Calculations on SrGe3O6 (P-31c, #163) with r²SCAN yield a mass density of 5.19 g/cc, a decomposition energy ΔE_d (compound minus competing phases) of 155 meV per atom and a cohesive energy E_c of 4.98 eV atom⁻¹. Calculations on La2OS (R-3m) with PBE yield a mass density of 6.41 g/cc, a decomposition energy ΔE_d (compound minus competing phases) of 79 meV per atom, a cohesive energy E_c of 6.10 eV atom⁻¹ and a density of states at the Fermi level of 0.34 per eV per atom.